DFT results

compound; space group; case; theory; mean outward shift of the defect site's first shell of neighbours [Å]; largest shift of a host atom [Å]
Ga6P3As2Sb; Pm; neutral vacant gallium site (Va_Ga) (site 1 of 6), 24-atom cell; DFT (r2SCAN); -0.141; 0.201
ZrY2CaP4; P2/m; neutral vacant yttrium site (Va_Y) (site 1 of 2), 32-atom cell; DFT (r2SCAN); 0.093; 0.121
Ba3Pd4Au4; I-42m; neutral Ba vacancy, 33-atom cell; DFT (r2SCAN); 0.019; 1.024
MnTlLi2Br6; P-1; neutral vacant bromine site (Va_Br) (site 2 of 3), 30-atom cell; DFT (r2SCAN); 0.286; 0.394
ZnCaO2; Pnma; neutral vacant calcium site (Va_Ca), 32-atom cell; DFT (r2SCAN); 0.153; 0.328
HfTa5C6; P4/mmm; neutral C vacancy (site 4 of 4), 48-atom cell; DFT (r2SCAN); 0.050; 0.050
CuCs5Sb2; R-3m; neutral antimony-on-copper antisite defect (Sb_Cu), 32-atom cell; hybrid DFT (HSE06); -0.025; 0.786
Cu3TiO4; P2/m; neutral vacant oxygen site (Va_O) (3-fold site), 32-atom cell; DFT (r2SCAN); 0.078; 0.609
Sn2CuPd5; Pbam; neutral vacant tin site (Va_Sn), 32-atom cell; DFT (r2SCAN); -0.032; 0.098
Cs2SnHgBr6; R-3; neutral Cs vacancy, 30-atom cell; DFT-PBEsol; 0.045; 0.279
Ni2TiSi2; I4/mmm; neutral vacant nickel site (Va_Ni), 25-atom cell; DFT (r2SCAN); -0.187; 0.191
Hf5Sc3N8; R-3m; neutral vacant scandium site (Va_Sc), 32-atom cell; DFT (r2SCAN); 0.099; 0.112
ordered MoVS1.5Te2.5; P3m1; neutral tellurium-on-sulfur antisite defect (Te_S) (site 3 of 3), 36-atom cell; rVV10; 0.172; 0.173
Cu4IrNb; F-43m; neutral niobium-on-copper antisite defect (Nb_Cu), 24-atom cell; DFT (r2SCAN); 0.071; 0.087
Sc3NiGa3Si2; P31m; neutral Sc vacancy, 27-atom cell; DFT (r2SCAN); -0.034; 0.072
ZrYBa2O6; C2/m; neutral vacant oxygen site (Va_O) (4-fold site), 30-atom cell; DFT (r2SCAN); 0.150; 0.636